We ran Boltzmann equation in PET-MAD, on a structure that the potential relaxed and DFT didn't on LiMgVO4 (Imma, no. 74) (temperature: 300) and found that its wave-like tunneling fraction of κL at 300 K from the Boltzmann transport equation with a machine learning potential is 16 %, its τ_4ph⁻¹/τ_tot⁻¹ for heat-carrying phonons at T = 300 K (machine-learned potential, Boltzmann equation) is 15 % and its Λ50 at 300 K (phonon BTE, MLIP) is 13.8 nm.
We ran Boltzmann equation in PET-MAD, on a structure that the potential relaxed and DFT didn't on KAlSe2 (C2/c) (temperature: 300) and found that its wave-like tunneling fraction of κL at 300 K from the Boltzmann transport equation with a machine learning potential is 16 %, its τ_4ph⁻¹/τ_tot⁻¹ for heat-carrying phonons at T = 300 K (machine-learned potential, Boltzmann equation) is 17 % and its Λ50 at 300 K (phonon BTE, MLIP) is 3.2 nm.